trigonal HfTaS₂Te₂ (P3m1, trigonal), Sb_S (next to 3 Ta), 1-in-8 replacement by TM → density of states within about 0.4 eV of the Fermi level 0.424 states/eV per atom
HfWSi2C4 (P3m1), Ge substituting for C (next to 4 Si), 1 in 16 by v2-sregTM → density of states within about 0.4 eV of the Fermi level 0.354 states/eV per atom
cubic WCr (Pm3̄m, cubic) by HSE06 → density of states within about 0.4 eV of the Fermi level 0.312 states/eV per atom
orthorhombic Ca₂Rh₄InSb₃ (C222, orthorhombic) by HSE06 → density of states within about 0.4 eV of the Fermi level 0.437 states/eV per atom
rhombohedral GeSi₇C₂ (R3m, rhombohedral), V_C× (next to 3 Ge and 1 Si), 30 atoms/cell by PBEsol → density of states within about 0.4 eV of the Fermi level 0.197 states/eV per atom
FePd7 (Fm-3m), neutral Fe vacancy, 32-atom cell by HSE12s → density of states within about 0.4 eV of the Fermi level 0.447 states/eV per atom, spin polarisation near the Fermi level -68.83 %, net spin moment of the cell 22.3 μB, largest spin moment on one atom 4.058 μB
Mg2Ge2Se3Te3 (Cm) by r2SCAN → density of states within about 0.4 eV of the Fermi level 0.135 states/eV per atom
Co8Pt (I4/mmm) by PBEsol → density of states within about 0.4 eV of the Fermi level 1.112 states/eV per atom, spin polarisation near the Fermi level -57.23 %, largest spin moment on one atom 1.711 μB
CrB-type NiB, O_B, doped with 12.5% oxygen by r²SCAN+rVV10 → density of states within about 0.4 eV of the Fermi level 0.362 states/eV per atom
orthorhombic Fe₂Pt₃Ni₃ (Pmmm, orthorhombic), Hᵢ×, 32 atoms/cell by PBEsol → density of states within about 0.4 eV of the Fermi level 0.951 states/eV per atom, spin polarisation near the Fermi level -52.45 %, net spin moment of the cell 37.4 μB, largest spin moment on one atom 3.095 μB
trigonal Co₆Al₅CdSi₃ (P31m, trigonal), middle one of the dopant pairs by HSE12s → density of states within about 0.4 eV of the Fermi level 0.468 states/eV per atom
trigonal ScAl₂Si₂ (P3̄m1, trigonal), Mn_Sc, doped with 16.7% manganese by BEEF-vdW (remark: doubtful: the k-mesh, or the interpolation on it, may be too coarse) → density of states within about 0.4 eV of the Fermi level 0.354 states/eV per atom